Simulation summary

* CH$_2$CCH adsorbed on the Ir(111) surface: rev-vdW-DF2 nearest surface Ir distance from adsorbate C 2.02 Å, intra-adsorbate C–H bond length 1.10 Å, d$_{max}$(C-C) within the adsorbate 1.47 Å
* C2/IrAl(110) with mixed Al/Ir termination: rev-vdW-DF2 nearest surface Ir distance from adsorbate C 2.01 Å, nearest surface Al distance from adsorbate C 2.17 Å, C–C bond distance in the adsorbate 1.30 Å
* ring-C6 adsorbed on Si-terminated IrSi(011) (axes b < a < c), ring-C6: a ring of bare carbon atoms: rev-vdW-DF2 nearest surface Ir distance from adsorbate C 2.03 Å, nearest surface Si distance from adsorbate C 1.86 Å, d$_{max}$(C-C) within the adsorbate 1.47 Å